- CaZn₂AsBi (P3m1, #156): PET-OMAD-S (machine-learned potential) lowest zone-center optical phonon frequency (negative if imaginary) 46.95 cm⁻¹
- SrCaO₂ (P6̄m2, #187), under uniaxial strain of +2% in the [11̄00] direction: DFT-PBE (remark: doubtful) electron band mass 0.76 mₑ
- Ru6GeSi (R-3m): PET-OMat-S (machine-learned potential) lowest zone-center optical phonon frequency (negative if imaginary) 29.04 cm⁻¹
- CsPbClI₂ (Pmmm, #47): DFT-PBE reciprocal of the direction-averaged inverse hole effective mass 0.547 mₑ, GH 4.24 GPa, E_VRH 11.61 GPa, Poisson's ratio (Hill) 0.370, longitudinal wave speed cL in a polycrystal 2.116 km s⁻¹
- ZrTiN (Cmmm, #65), under uniaxial strain of -2% in the [010] direction: PET-OMAD-S (machine-learned potential) volume per atom 13.7 Å³/atom
- Ba₄HfSnO₈ (C2/m, #12): WC electron band mass 0.46 mₑ
- MgGeO₃ (R32, #155): MACE-MPA-0+D3(BJ) (machine-learned potential) ΔHf -2.33 eV atom⁻¹ [expt.: MgGeO3 (phase not stated): formation enthalpy = -1208.3 kJ/mol (298 K)]
- C15 Laves phase BaPd2 (Fd-3m), +2.4% biaxial strain in the (001) plane, other dimensions held: TPSS (remark: doubtful) electronic density of states near the Fermi level (within about 0.2 eV) 0.241 states/eV per atom
- BiScO3 (R3m), at 5 GPa: AM05 (remark: doubtful: it includes the strain energy of another functional's geometry) ΔH relative to R3c 58.69 meV per atom
- Ni2PCl (P-4m2): DFT-PBE (remark: without LO-TO splitting) maximum zone-center phonon frequency (no LO-TO splitting) 472 cm⁻¹
- Ge₂Si₅ (Cm, #8), under 2 GPa pressure: DFT (LDA) calculated E_gap 0.42 eV
- BaCaHfTiO₆ (I4̄, #82), -4.5% biaxial strain parallel to (001): DFT (LDA) (remark: doubtful) ΔE vs. the undeformed cell 54.97 meV per atom
- TaNbN2 (P-6): DFT (LDA) (remark: doubtful: it includes the strain energy of another functional's geometry) ΔHf -1.56 eV atom⁻¹
- CrBr2 (P-1): PBE+D3(BJ) reciprocal of the direction-averaged inverse hole effective mass 2.218 mₑ, highest spin magnetic moment among all atomic sites 3.384 Bohr magnetons
- ZnSiO₃ ilmenite: PET-MAD-S 1.6 (machine-learned potential) GH 80.45 GPa, E_VRH 214.3 GPa, elastic tensor component C11 448.2 GPa, elastic tensor component C12 162.6 GPa, elastic tensor component C13 96.61 GPa, elastic tensor component C33 337.4 GPa
- Hg₃S₂Te (C2, #5): PBE+D3(BJ) minimum first-shell distance around Hg 2.383 Å, longest Hg bond length in the first coordination shell 2.463 Å
- Ti (Im3̄m, #229): DFT-PBE lattice parameter a 3.255 Å, ρ 4.610 g/cm3, average nearest-neighbor distance 2.819 Å, minimum first-shell distance around Ti 2.819 Å, longest Ti bond length in the first coordination shell 2.819 Å [expt.: a = 3.32 Å (β, bcc, above 880 C), density = 4.32 g/cm³ (β, bcc, high-temperature phase, actual measurement temperature unclear)]
- Sn₃GeSSe₇, two-dimensional crystal, biaxial strain ε∥ = -1%: DFT-PBE reciprocal of the direction-averaged inverse hole effective mass 0.361 mₑ, ΔE vs. the undeformed cell 2.158 meV per atom, average in-plane stress (tensile positive) -0.831 N/m
- WCrO6 (Amm2): vdW-DF-cx reciprocal of the direction-averaged inverse hole effective mass 1.506 mₑ
- Ti₄C₃N (R3̄m, #166), -2% biaxial strain parallel to (0001): CHGNet 0.3.0 (machine-learned potential) volume per atom 9.8 Å³/atom
- Nb₂Co₃Ag (R3̄m, #166), uniaxially strained by -1.5% along [11̄00], zero transverse strain: DFT-PBE (remark: doubtful) magnetic moment per atom 0.77 μB/atom
- VSSe (P6₃mc, #186): DFT-r2SCAN magnetic moment per atom 0.31 μB/atom
- ScPb2SbO6 (P4/mmm), at 2 GPa: DFT-PBE lattice parameter a 5.758 Å, c 4.100 Å, ρ 8.271 g/cm3, average nearest-neighbor distance 2.173 Å, minimum first-shell distance around Sb 1.963 Å, longest Sb bond length in the first coordination shell 2.050 Å
- Hg₂ZnSe₃ (P3m1, #156): Stillinger-Weber (force field) volume per atom 26.2 Å³/atom